DFT results

With r2SCAN+D3(BJ)+SOC, we obtain for Bi incorporated on the Sr sublattice (Bi_Sr) in monoclinic Sr2MgTeO6 in C2/m, #12 (1 in 6) (remark: doubtful: it includes the strain energy of another functional's geometry) a ΔE_sub of 7.4 eV.
Calculations on Mn incorporated on the Ni sublattice (Mn_Ni) in cubic TaNiAgAl in F-43m, #216 (1 in 8) with MACE-MPA-0 (machine-learned potential) yield a ΔE_sub of 0.4 eV.
Calculations on Lu substituting for Y (next to 4 P) in Y4AsP2 in P21/m (1 in 16) with DFT-r2SCAN yield a ΔE_sub of 0.3 eV.
With r2SCAN+rVV10, we obtain for P substituting for Se (site 2 of 2) in Zn8S3Se2Te3 in Pm (1 in 4) a ΔE_sub of 1.7 eV.